## cubic MgTe2(110)/tetragonal Ga2AsP(100) [zincblende (110)] interface
r2SCAN+rVV10 with HSE06 band edges results
band offset VBM(MgTe2) − VBM(Ga2AsP): -0.29 eV
band offset CBM(MgTe2) − CBM(Ga2AsP): -0.31 eV